First-principles data

O diffusion along the Σ11 (113)[11̄0] symmetric tilt grain boundary in fcc Ir by RPBE (remark: the same calculation in r2SCAN missed its lab check) → Em of interstitial O along [11̄0] 1.16 eV, Em of interstitial O along [332̄] 1.72 eV